Task: estimate the DFT (PBEsol) result for Cs3 F1 O4 Se1 (space group P-43m).
Answer: bulk modulus 25 GPa

Task: estimate the DFT (PBEsol) result for Mg2HgP2 (magnesium mercury phosphide) (space group P3m1).
Answer: bulk modulus 66 GPa

Task: estimate the PET-MAD-S 1.6 (machine-learned potential) result for TlCdRhI6 (thallium cadmium rhodium iodide) (space group P312).
Answer: bulk modulus 14 GPa

Q: What does PET-OMat-S+D3(BJ) (machine-learned potential) give for Br3 Cl1 K1 Na2 Tl1 (space group Pm)?
A: The bulk modulus is 20 GPa.

Task: estimate the DFT (PBEsol) result for Al2 As3 Ga3 Sb2 (space group Cm).
Answer: bulk modulus 62 GPa

Q: What does HSE06 hybrid DFT give for Ti3Zn2Si (titanium zinc silicide) (space group P4/mmm)?
A: The bulk modulus is 122 GPa.

Q: What does r2SCAN meta-GGA give for Cd1 In2 Mg3 Sn2 Sr2 (space group C2)?
A: The bulk modulus is 43 GPa.

Task: estimate the PET-MAD-S 1.6+D3(BJ) (machine-learned potential) result for Cd5 Hg1 Se2 Te4 (space group C2).
Answer: bulk modulus 43 GPa

Task: estimate the DFT (PBEsol) result for CaMg2Se3 (space group Immm).
Answer: bulk modulus 60 GPa

Task: estimate the DFT (PBEsol) result for Cu1 Ga1 Hg2 S3 Se1 (space group P1).
Answer: bulk modulus 68 GPa

Task: estimate the r2SCAN meta-GGA result for PbF2 (lead fluoride) (space group Fm-3m).
Answer: bulk modulus 78 GPa
Experiment gives it a bulk modulus of 61.07 GPa (fluorite, single crystal, 300 K, adiabatic, ultrasonic pulse).

Task: estimate the PET-OMat-S (machine-learned potential) result for the Fe-Co-Ni compound Fe2Co3Ni (space group C2/m).
Answer: bulk modulus 181 GPa

Q: What does MACE-MPA-0 (machine-learned potential) give for Ba1 S2 Sc2 Se2 (space group Cccm)?
A: The bulk modulus is 28 GPa.

Task: estimate the DFT (PBEsol) result for KAgTe (potassium silver telluride) (space group P4/nmm).
Answer: bulk modulus 26 GPa

Task: estimate the rev-vdW-DF2 result for Bi1 S2 Se1 Y1 (space group P2/m).
Answer: bulk modulus 35 GPa

Q: What does EAM (force field) give for the Fe-Pt-Cu compound FePtCu2 (space group P4mm)?
A: The bulk modulus is 131 GPa.